Calculated properties

1. a single Bi adatom at an A step (with a square microfacet) of Al(111): transition-state theory on RPBE with r²SCAN+rVV10's prefactor (remark: the same calculation in r2SCAN+rVV10 missed its lab check on barriers) rate per path of descending the step by a hop (25 °C) 450000 s⁻¹, rate per path of descending the step by a hop (100 °C) 9.2e+06 s⁻¹, rate per path of descending the step by a hop (250 °C) 2.8e+08 s⁻¹, rate per path of descending the step by a hop (400 °C) 1.9e+09 s⁻¹
2. a single Al adatom at an A step (with a square microfacet) of Au(111): transition-state theory on RPBE with r²SCAN+rVV10's prefactor (remark: the same calculation in r2SCAN+rVV10 missed its lab check on barriers; a lower site may have been missed; the adatom is metastable, as it's lower once it enters or rearranges the surface; only a scale, as the barrier is under 3 kT) rate per path of descending the step by a hop (250 °C) 2.7e+11 s⁻¹, rate per path of descending the step by a hop (400 °C) 4.7e+11 s⁻¹
3. single Au adatom at a square-microfacet (A-type) step on the Ti(0001) surface: transition-state theory on PBEsol (remark: the same calculation in r2SCAN+rVV10 missed its lab check on barriers) rate per path of descending the step by a hop (25 °C) 21 s⁻¹, rate per path of descending the step by a hop (100 °C) 3100 s⁻¹, rate per path of descending the step by a hop (250 °C) 950000 s⁻¹, rate per path of descending the step by a hop (400 °C) 2.3e+07 s⁻¹
4. isolated Al(ads) at step B (triangular microfacet) of Ru(0001): transition-state theory on r²SCAN+rVV10 with PBEsol's prefactor (remark: this method missed its lab check on barriers; the program warned about an electronic state; the slab's magnetism may be an artefact) rate per path of descending the step by a hop (25 °C) 99 s⁻¹, rate per path of descending the step by a hop (100 °C) 13000 s⁻¹, rate per path of descending the step by a hop (250 °C) 3.6e+06 s⁻¹, rate per path of descending the step by a hop (400 °C) 7.9e+07 s⁻¹